| Formula | Case | Method | Remark | Result |
|---|---|---|---|---|
| gas-phase reaction Al(CH3)3 + B(OH)(OSiH3)2 → Al(OB(OSiH3)2)(CH3)2 + CH4 | second reactant: a molecular model of boron's hydroxyl; surface modeled: silica | r2SCAN-D4//ωB97X-D3(BJ) | not checked against measurements | enthalpy barrier at 298 K with respect to the free reactants on the singlet potential energy surface -29.6 kJ mol⁻¹ |
| CH3C(O)2CC(CH2)O adsorbed on Rh(211) | - | r2SCAN+rVV10//rev-vdW-DF2 | the same calculation in rev-vdW-DF2 missed its lab check; the slab's lower magnetic state isn't used | formation energy E_f with respect to gaseous CH4, H2O and H2 5.49 eV |